DFT results

According to r2SCAN, VRhZn (P4/nmm) (-2% biaxial strain in the (001) plane) has a total energy per atom referenced to zero strain of 9.020 meV atom⁻¹ and a mean in-plane normal stress in the tension-positive convention of -5.358 GPa.